Computed values

film of MoRh₃ on 6H-SiC(0001̄) / r²SCAN / interface energy: 0.29 J/m²